DFT results

[GGA-PBEsol] Y₃CuAl₅ (P6̄2m) (remark: without LO-TO splitting): highest optical phonon frequency at Γ = 304 1/cm